First-principles data

Zn8Ag (I4/mmm) was studied in PET-OMAD-S (machine-learned potential), where its shear modulus (Hill average) equals 6.58 GPa, its Young's modulus (Hill average) equals 19.35 GPa, its elastic constant C11 equals 112.4 GPa, its elastic constant C12 equals 108.2 GPa, its elastic constant C13 equals 96.55 GPa and its elastic constant C33 equals 127.2 GPa.

Within HSE06, InAl3As4 (Amm2) is found to have a volume of 24 Å³/atom.